When vacancy-mediated Sn diffusion on the La sublattice in La<sub>2</sub>O<sub>3</sub> (P-3m1) (hexagonal, q=-2) is calculated with r2SCAN meta-GGA, the migration barrier (within the (0 0 1) plane) is 1.52 eV, the top of the highest hop in which the guest moves is 1.46 eV and the upper bound on the migration barrier (in all three dimensions) is 2.02 eV.
When diffusion of interstitial K in In<sub>2</sub>O<sub>3</sub> (Ia-3) (bixbyite, q=+1) is calculated with HSE06 hybrid DFT, the migration barrier (in all three dimensions) is 1.90 eV.
When diffusion of interstitial In in HfO<sub>2</sub> (polar orthorhombic, q=+1) is calculated with HSE06 hybrid DFT (remark: this method missed its lab check), the migration barrier (along [0 0 1]) is 1.36 eV.
When diffusion of interstitial Ar in ZrSiO<sub>4</sub> (I4<sub>1</sub>/amd) (zircon-type, q=0) is calculated with HSE06 hybrid DFT (remark: In r2SCAN a form with the displaced host atom further from the guest, or the host further rearranged, lies up to 0.2 eV below the lowest compact form), the migration barrier (along [0 0 1]) is 0.02 eV.
When diffusion of interstitial Na in Cu<sub>2</sub>O (Pn-3m) (cuprite, q=+1) is calculated with HSE06 hybrid DFT, the migration barrier (in all three dimensions) is 0.17 eV.
We ran HSE06 hybrid DFT on diffusion of interstitial P in GaAs (zinc-blende, q=+1) and found that its migration barrier (in all three dimensions) is 0.72 eV.
We ran RPA+ on r²SCAN's orbitals on diffusion of interstitial Cu in SiO<sub>2</sub> (α-quartz, q=+1) (remark: this method missed its lab check) and found that its migration barrier (along [0 0 1]) is 0.05 eV.
When Zr vacancy hopping in ZrO<sub>2</sub> (monoclinic, q=-4) is calculated with CCSD(T) embedded in RPA+ (remark: not checked against measurements), the migration barrier (one hop, over the second shortest distance, 3.44 Å) is 3.01 eV.
We ran r²SCAN on a learned potential's paths on Li migration by the vacancy mechanism in LiGa (Fd-3m) (path: the easiest) and found that its migration barrier is 0.02 eV.
We ran CCSD(T) embedded in RPA+ on F vacancy hopping in SrF<sub>2</sub> (fluorite-type, q=+1) and found that its migration barrier (one hop, over the shortest distance, 2.90 Å) is 0.36 eV.
When diffusion of interstitial Na in C (diamond-cubic, q=+1) is calculated with CCSD(T) embedded in RPA+, the migration barrier (in all three dimensions) is 2.09 eV.
We ran RPA+ on HSE06's orbitals on diffusion of interstitial C in ZnTe (zinc-blende, q=-2) (remark: this method missed its lab check) and found that its migration barrier (in all three dimensions) is 1.00 eV.
When diffusion of interstitial Ga in AlN (wurtzite, q=+1) is calculated with CCSD(T) embedded in RPA+ (remark: this method missed its lab check), the migration barrier (within the (0 0 1) plane) is 0.38 eV.
We ran r²SCAN on a learned potential's paths on diffusion of interstitial Sr in SrBi<sub>2</sub>O<sub>6</sub> (P-31m) (ion charge: 2, path: the easiest) and found that its migration barrier is 1.04 eV.
When diffusion of interstitial Mn in TiO<sub>2</sub> (anatase, q=+3, unpaired electrons: 4) is calculated with r2SCAN meta-GGA (remark: this method missed its lab check), the migration barrier (in all three dimensions) is 0.95 eV.
When diffusion of interstitial Mn in MnSiO<sub>3</sub> clinopyroxene (ion charge: 2, path: the easiest) is calculated with r²SCAN+U on a learned potential's paths, the migration barrier is 1.68 eV.
We ran HSE06 hybrid DFT on Au migration by the interstitial mechanism in BN (F-43m) (zinc-blende, charge +1) and found that its migration barrier (in all three dimensions) is 3.61 eV.
When diffusion of interstitial B in Ho<sub>3</sub>ReB<sub>7</sub> (Cmcm) (path: the easiest) is calculated with r²SCAN on a learned potential's paths, the migration barrier is 0.04 eV.
When diffusion of interstitial Pt in BeO (P6<sub>3</sub>mc) (wurtzite, q=0) is calculated with r2SCAN meta-GGA, the migration barrier (within the (0 0 1) plane) is 1.18 eV and the upper bound on the migration barrier (in all three dimensions) is 1.36 eV.
We ran RPA+ on r²SCAN's orbitals on B migration by the interstitial mechanism in HfZrO4 (ordered ferroelectric, charge -1) (remark: this method missed its lab check) and found that its migration barrier (along [0 0 1]) is 1.55 eV.
When diffusion of interstitial Mg in Y<sub>2</sub>O<sub>3</sub> (bixbyite, q=+2) is calculated with CCSD(T) embedded in RPA+ (remark: this method missed its lab check), the migration barrier (in all three dimensions) is 1.08 eV.
When diffusion of interstitial Mn in GaSb (zinc-blende, q=+2, unpaired electrons: 5) is calculated with RPA+ on HSE06's orbitals, the migration barrier (in all three dimensions) is 0.48 eV.
When Fe migration by the interstitial mechanism in SiC (3C, charge 0, unpaired electrons: 2) is calculated with CCSD(T) embedded in RPA+ (remark: It changes RPA+ by unusually much, and no larger region or basis confirmed that; this method missed its lab check), the migration barrier (in all three dimensions) is 3.13 eV.
We ran HSE06 hybrid DFT on vacancy-mediated F diffusion on the O sublattice in LaAlO<sub>3</sub> (R-3c) (rhombohedral, q=+3) (remark: The guest and the vacancy have formal charges of one sign, so they may repel, and be kept together only by the definition) and found that its migration barrier (in all three dimensions) is 0.61 eV and its top of the highest hop in which the guest moves is 0.51 eV.
When diffusion of interstitial O in Ba<sub>3</sub>In<sub>2</sub>O<sub>6</sub> (I4/mmm) (ion charge: -2, path: the easiest) is calculated with HSE06 on a learned potential's paths, the migration barrier is 0.87 eV.
We ran RPA+ on HSE06's orbitals on Mg migration by the interstitial mechanism in CdTe (zinc-blende, charge +2) (remark: this method missed its lab check) and found that its migration barrier (in all three dimensions) is 0.63 eV.
We ran r2SCAN meta-GGA on Mg migration by the interstitial mechanism in SiGe (F-43m) (ordered zinc-blende, charge +2) and found that its migration barrier (in all three dimensions) is 0.94 eV.
We ran HSE06 hybrid DFT on diffusion of interstitial Ru in CaF<sub>2</sub> (Fm-3m) (fluorite-type, q=+1, unpaired electrons: 3) (remark: 1 of the search's elastic bands or relaxations gave no result, which could hide a lower path; r2SCAN's barrier changed by -0.36 eV from the smaller supercell to the larger, so it may not be converged in the cell's size) and found that its migration barrier (in all three dimensions) is 2.56 eV.
When Pd migration by the vacancy mechanism in NiSi (Pnma) (orthorhombic, on Ni's site, paired with a vacancy of Ni) is calculated with r2SCAN meta-GGA, the migration barrier (in all three dimensions) is 2.58 eV and the top of the highest hop in which the guest moves is 1.98 eV.
We ran r²SCAN on a learned potential's paths on Y migration by the vacancy mechanism in M'-YTaO4 (P2/c) (charge: 3, path: the easiest) and found that its migration barrier is 2.51 eV.
We ran HSE06 hybrid DFT on vacancy-mediated N diffusion on the O sublattice in GeO<sub>2</sub> (P4<sub>2</sub>/mnm) (rutile, q=+1) and found that its migration barrier (in all three dimensions) is 2.62 eV and its top of the highest hop in which the guest moves is 2.62 eV.
When diffusion of interstitial Ti in Ga<sub>2</sub>O<sub>3</sub> (β-phase, q=+2) is calculated with RPA+ on HSE06's orbitals (remark: In r2SCAN a form with the displaced host atom further from the guest, or the host further rearranged, lies up to 0.2 eV below the lowest compact form; In r2SCAN, at the highest saddle, a mostly filled level lies 0.21 eV above the host's conduction edge, so with that method's gap the defect may not hold this charge there; The program warned of excitonic_instability at the lowest form or on the highest hop, so an electronic state may not be the lowest; At the highest saddle the closed shell isn't the lowest electronic state; HSE06's gap at that k-point is only 0.41 eV in one structure, and the RPA is unsure at small gaps; HSE06's own value at that k-point differs by 0.38 eV from that with the cell's usual sampling, so the defect's levels disperse or its state differs; The program warned of excitonic_instability and gap_may_close; this method missed its lab check), the migration barrier (along [0 0 1]) is 1.46 eV.